MGGAC predicts that rhombohedral InAl₄P₂As₃ (R3m) has a harmonic mean of the directional hole effective masses of 0.368 mₑ. MS-B86bl gives AlSiO3 (P-31m) a harmonic mean of the directional hole effective masses of 0.844 mₑ. r²SCAN predicts that orthorhombic BaSrZnF₆ (Imm2) has a harmonic mean of the directional hole effective masses of 4.524 mₑ. SOGGA predicts that tetragonal Al₅P₃As₂ (I4̄m2) has a harmonic mean of the directional hole effective masses of 0.314 mₑ. r²SCAN gives orthorhombic Bi₂OSe₂ (Cmc2₁) a harmonic mean of the directional hole effective masses of 0.661 mₑ. r²SCAN gives tetragonal K₂CsSbO₄ (I4̄) (remark: doubtful) a harmonic mean of the directional hole effective masses of 3.139 mₑ. PBEsol gives hexagonal KLiS (P6̄m2) (remark: doubtful) a harmonic mean of the directional hole effective masses of 1.145 mₑ. r²SCAN gives monoclinic Cd₅S₄Se (Cm) a harmonic mean of the directional hole effective masses of 0.353 mₑ.